Calculated properties

Compound; Symmetry; Theory; Bulk modulus B [GPa]
Mo2 S1 Se1 Te4 W1; Cm; rVV10; 40
Al2 Mo1 Ru3; P4/mmm; HSE12s; 254